H₂ adsorbed on the α-cristobalite SiO₂ (101) surface with 2.4 OSiMe3 nm⁻² and 2.4 OH nm⁻², molecular adsorption, coverage 0.61 nm⁻²
functional: rev-vdW-DF2//r²SCAN+rVV10
remark: not checked against measurements; one of several forms of this termination
adsorption energy (negative if bound): -0.11 eV